bare Mo(110), surface Mo atom (bonded to H and 10 Mo, and to Si of the adsorbate; level with the adsorbate-free surface's top heavy atom; one of 4 alike) beside intact adsorbed Si2H6, coverage 0.89 per nm² by PBEsol ΔSCF on r²SCAN+rVV10 geometries (remark: its lab check passed, but had no case like this; partly dissociated, with a bond stretched by over 18%; at best metastable, as a reacted form is lower) => Mo 3d5/2 binding energy (referenced to the Fermi level, calibrated to one measured line) 227.62 eV, Mo 3d5/2 CLS relative to the substrate component -0.28 eV